DFT results

Calculations on Co5Cu3 (R-3m) (+2.25% biaxial strain in the (0001) plane, other dimensions held) with r2SCAN yield an average DOS within approximately ±0.2 eV of the Fermi level of 0.699 states/eV per atom, a degree of spin polarisation around E_F of -58.78 % and a largest local magnetic moment (spin contribution) of 1.947 μB.
With HSE12s, we obtain for tetragonal NiAl₄ (I4/m, #87) an average DOS within approximately ±0.2 eV of the Fermi level of 0.336 states/eV per atom.
With r²SCAN+rVV10+SOC, we obtain for rhombohedral PtCoO₂ (R3̄m, #166) (+2.25% shear strain between [1-100] and [0001]) an average DOS within approximately ±0.2 eV of the Fermi level of 0.114 states/eV per atom.
Calculations on rhombohedral Nb₂VN₃ (R32, #155) with PBEsol yield an average DOS within approximately ±0.2 eV of the Fermi level of 0.148 states/eV per atom.
With LDA, we obtain for tetragonal Y₂O (I4₁/amd, #141) an average DOS within approximately ±0.2 eV of the Fermi level of 0.711 states/eV per atom.
With r2SCAN, we obtain for U2NiHgSn2 (P-6m2) an average DOS within approximately ±0.2 eV of the Fermi level of 0.880 states/eV per atom, a degree of spin polarisation around E_F of 35.35 % and a largest local magnetic moment (spin contribution) of 2.860 μB.
Calculations on Ag3Cl5 (C2/m) (+3% uniaxial strain along [010]) with vdW-DF2 yield an average DOS within approximately ±0.2 eV of the Fermi level of 0.366 states/eV per atom, an E(ε) − E(0) of 0.796 meV atom⁻¹ and a stress along the uniaxial loading direction (positive for tension) of 0.620 GPa.
With PBEsol, we obtain for hexagonal CeNiCd (P6̄2m, #189) an average DOS within approximately ±0.2 eV of the Fermi level of 1.744 states/eV per atom.
Calculations on AgCu3Ga3 (I4mm) with r2SCAN yield an average DOS within approximately ±0.2 eV of the Fermi level of 0.267 states/eV per atom.
Calculations on rhombohedral Y₄Zn₃Ga (R3̄m, #166) (at 3 GPa) with r²SCAN-L yield an average DOS within approximately ±0.2 eV of the Fermi level of 0.851 states/eV per atom.
With PBEsol, we obtain for tetragonal V₂Cr₃ (I4/mmm, #139) (-1% biaxial strain in the (001) plane) an average DOS within approximately ±0.2 eV of the Fermi level of 0.629 states/eV per atom, an E(ε) − E(0) of 4.109 meV atom⁻¹ and a ⟨σ_∥⟩ (tension positive) of -5.328 GPa.
Calculations on tetragonal Hf₅Zn₃ (P4/mmm, #123) with r2SCAN yield an average DOS within approximately ±0.2 eV of the Fermi level of 0.578 states/eV per atom.
With HSE06, we obtain for trigonal Nb₂C (P3̄m1, #164) (+2% biaxial strain in the (11-20) plane) an average DOS within approximately ±0.2 eV of the Fermi level of 0.194 states/eV per atom, an average Fermi velocity of 3.450 10⁵ m/s, an E(ε) − E(0) of 15.36 meV atom⁻¹ and a ⟨σ_∥⟩ (tension positive) of 8.928 GPa.
With SCAN, we obtain for tetragonal IrCoNi₂Al₄ (I4mm, #107) an average DOS within approximately ±0.2 eV of the Fermi level of 0.517 states/eV per atom.
Calculations on tetragonal VCo₂Pt (P4/mmm, #123) with r2SCAN (remark: doubtful) yield an average DOS within approximately ±0.2 eV of the Fermi level of 0.630 states/eV per atom, an average Fermi velocity of 3.031 10⁵ m/s, a degree of spin polarisation around E_F of -88.75 %, a G_VRH of 131.1 GPa, an E_Hill of 321.5 GPa and a C11 of 342.5 GPa.
Calculations on rhombohedral In₄GaN₄Sb (R3m, #160) with optB88-vdW yield an average DOS within approximately ±0.2 eV of the Fermi level of 0.142 states/eV per atom.
With AM05, we obtain for tetragonal Mg₅RhAg (P4/mmm, #123) an average DOS within approximately ±0.2 eV of the Fermi level of 0.422 states/eV per atom, a G_VRH of 25.91 GPa, an E_Hill of 68.15 GPa, a C11 of 106.2 GPa, a C12 of 28.48 GPa and a C13 of 51.96 GPa.
Calculations on orthorhombic Pd₂B (Pnnm, #58) (-2.4% uniaxial strain along [010]) with r2SCAN yield an average DOS within approximately ±0.2 eV of the Fermi level of 0.267 states/eV per atom, an E(ε) − E(0) of 1.677 meV atom⁻¹ and a stress along the uniaxial loading direction (positive for tension) of -1.720 GPa.
With OFR2, we obtain for hexagonal Ti₂PtCuAl₂ (P6̄m2, #187) (-0.8% uniaxial strain along [1-100]) an average DOS within approximately ±0.2 eV of the Fermi level of 0.858 states/eV per atom.
With rSCAN, we obtain for cubic LaC₂ (Fm3̄m, #225) (on the lattice of LaN2) an average DOS within approximately ±0.2 eV of the Fermi level of 0.834 states/eV per atom and an average Fermi velocity of 5.432 10⁵ m/s.
With r2SCAN, we obtain for orthorhombic Fe₂PdAl₂B₂ (Cmmm, #65) (-0.8% biaxial strain in the (001) plane) an average DOS within approximately ±0.2 eV of the Fermi level of 0.284 states/eV per atom, a degree of spin polarisation around E_F of 10.49 % and a largest local magnetic moment (spin contribution) of 1.521 μB.
With r2SCAN, we obtain for WMoAuAl5 (Pmm2) an average DOS within approximately ±0.2 eV of the Fermi level of 0.180 states/eV per atom, a G_VRH of 100.5 GPa, an E_Hill of 250.6 GPa, a ν_H of 0.246, an isotropic aggregate V_P of 5.960 km s⁻¹ and a transverse elastic wave velocity in the polycrystal of 3.457 km s⁻¹.
With PBEsol, we obtain for TiAgAl3 (P3m1) (at 10 GPa) an average DOS within approximately ±0.2 eV of the Fermi level of 0.592 states/eV per atom.
Calculations on hexagonal Mo₄HfSiN₂ (P6̄m2, #187) with vdW-DF3-opt2 yield an average DOS within approximately ±0.2 eV of the Fermi level of 0.781 states/eV per atom.
With PBEsol, we obtain for orthorhombic Mn₂Al₃Ga₃ (C222, #21) (-1.2% biaxial strain in the (001) plane) an average DOS within approximately ±0.2 eV of the Fermi level of 0.383 states/eV per atom, a degree of spin polarisation around E_F of 30.39 %, a largest local magnetic moment (spin contribution) of 1.902 μB and a ⟨σ_∥⟩ (tension positive) of -3.125 GPa.
Calculations on hexagonal Pd₂Au₃In₃ (P6̄2m, #189) with rev-vdW-DF2 yield an average DOS within approximately ±0.2 eV of the Fermi level of 0.224 states/eV per atom.
Calculations on orthorhombic TaPt₂Pd (Pmmn, #59) (-1.6% biaxial strain in the (001) plane) with r2SCAN yield an average DOS within approximately ±0.2 eV of the Fermi level of 0.382 states/eV per atom, an E(ε) − E(0) of 11.72 meV atom⁻¹ and a ⟨σ_∥⟩ (tension positive) of -7.762 GPa.
With MS2, we obtain for L21 TiRu₂Al an average DOS within approximately ±0.2 eV of the Fermi level of 0.882 states/eV per atom and an average Fermi velocity of 3.319 10⁵ m/s.
Calculations on hexagonal Nb₆CuP₂ (P6̄2m, #189) with TM yield an average DOS within approximately ±0.2 eV of the Fermi level of 0.806 states/eV per atom.
Calculations on cubic Ag₃BiSe₄ (P4̄3m, #215) with LDA yield an average DOS within approximately ±0.2 eV of the Fermi level of 0.553 states/eV per atom.
With SCAN, we obtain for L12 YPd₃ (Pm3̄m, #221) an average DOS within approximately ±0.2 eV of the Fermi level of 0.486 states/eV per atom and an average Fermi velocity of 4.621 10⁵ m/s.
Calculations on orthorhombic PbSiGe₂ (Pmm2, #25) (-1.5% biaxial strain in the (001) plane) with r2SCAN yield an average DOS within approximately ±0.2 eV of the Fermi level of 0.078 states/eV per atom, an E(ε) − E(0) of 3.950 meV atom⁻¹ and a ⟨σ_∥⟩ (tension positive) of -1.620 GPa.